Computed values

| formula | system | theory | net spin magnetic moment per cell [Bohr magnetons] | maximum local spin moment [Bohr magnetons] |
|---|---|---|---|---|
| HfSn$_{2}$F$_{8}$ | $\mathrm{V_{F}}$[0] defect (site 3 of 3) in a sheet, 33-atom cell | r²SCAN+D3(BJ) | 1 | 0.117 |